First-principles data

According to r2SCAN+rVV10, a shorted capacitor of tetragonal (P4mm) PbTiO3 (001) on SrO-ended SrRuO3(001) and under Al(001) (17 cation planes thick, ending in TiO2, cubic perovskite SrRuO3 and fcc Al strained to fit the film, abrupt single-domain model, polarized away from the top interface, reached by spontaneous reversal from the opposite polarity, at the interface that the polarization points toward) (remark: not checked against measurements; an electrode reconstructed; the film reconstructed here) has a Ti(film)–O(electrode) contacts per unit interface area of 6.6 per nm², a minimum Ti(film)–O(electrode) interatomic distance d_min of 1.80 Å, an interatomic distance averaged over Ti(film)···O(electrode) contacts of 1.80 Å, an O(film)–Sr(electrode) contacts per unit interface area of 26.6 per nm², a minimum O(film)–Sr(electrode) interatomic distance d_min of 3.01 Å and an interatomic distance averaged over O(film)···Sr(electrode) contacts of 3.01 Å.